Simulation summary

Within HSE06 hybrid DFT, the thorium tantalum vanadium nitride Th2TaVN6 [P21/c] is found to have a calculated least direct gap of 0.51 eV.
the lithium barium antimonide LiBaSb [Pnma] was studied in HSE06 hybrid DFT, where its calculated least direct gap equals 1.06 eV.